Simulation summary

With the learned potential PET-OMATPES (at r2SCAN+rVV10's structures), we obtain for Mn3Cu4As3 (Cmcm) a formation energy by a learned potential of -0.234 eV per atom, a height by a learned potential above the mixture, or above the other try of 95 meV per atom and a pressure by a learned potential at DFT's cell of 1.9 GPa.

Calculations on Zr<sub>5</sub>Ga<sub>4</sub> (P6<sub>3</sub>/mcm, No. 193) with the learned potential PET-OMATPES (at r2SCAN's structures) yield a formation energy by a learned potential of -0.625 eV per atom, a height by a learned potential above the mixture, or above the other try of 36 meV per atom and a pressure by a learned potential at DFT's cell of 0.3 GPa.

With the learned potential PET-OMATPES (at r2SCAN+rVV10's structures), we obtain for Cs<sub>2</sub>TcNCl<sub>5</sub> (I4mm, No. 107) a formation energy by a learned potential of -1.404 eV per atom, a height by a learned potential above the mixture, or above the other try of 131 meV per atom and a pressure by a learned potential at DFT's cell of 0.7 GPa.

With the learned potential PET-MAD (at r2SCAN's structures), we obtain for CaNb<sub>2</sub>N<sub>2</sub> (R-3m, No. 166) a formation energy by a learned potential of -1.143 eV per atom, a height by a learned potential above the mixture, or above the other try of 22 meV per atom and a pressure by a learned potential at DFT's cell of -0.4 GPa.

Calculations on TmRu<sub>3</sub>B<sub>2</sub> (P6/mmm, No. 191) with the learned potential PET-OMat (at r2SCAN's structures) yield a formation energy by a learned potential of -0.462 eV per atom, a height by a learned potential above the mixture, or above the other try of 10 meV per atom and a pressure by a learned potential at DFT's cell of 3.2 GPa.

Calculations on CsKSr2F6 (Pmc21) with the learned potential PET-MAD (at r2SCAN's structures) yield a formation energy by a learned potential of -3.682 eV per atom, a height by a learned potential above the mixture, or above the other try of 47 meV per atom and a pressure by a learned potential at DFT's cell of 0.1 GPa.

With the learned potential PET-OMATPES (at r2SCAN's structures), we obtain for strontium magnesium tungstate (P2<sub>1</sub>/c, No. 14) a formation energy by a learned potential of -3.065 eV per atom, a height by a learned potential above the mixture, or above the other try of -58 meV per atom and a pressure by a learned potential at DFT's cell of 1 GPa.

With the learned potential PET-OMATPES (at r2SCAN's structures), we obtain for Gd<sub>6</sub>PdGa<sub>3</sub> (Immm, No. 71) a formation energy by a learned potential of -0.589 eV per atom, a height above the mixture of other formulas by a learned potential of 12 meV per atom and a pressure by a learned potential at DFT's cell of 0.0 GPa.